Within DSH, ClF4NO (space group No. 108) (at a pressure of 3 GPa) is found to have a computed band gap of 6.53 eV.
AgCu (space group No. 51) was studied in PBEsol, where its E_f equals 0.11 eV atom⁻¹.
Al5Nb3 (space group No. 42) was studied in AM05, where its average DOS within approximately ±0.2 eV of the Fermi level equals 0.680 states/eV per atom.
Within r²SCAN, O6PdPt2Sr (space group No. 65) (+3% biaxial strain parallel to (100)) is found to have a mean atomic volume of 12.8 Å³ per atom.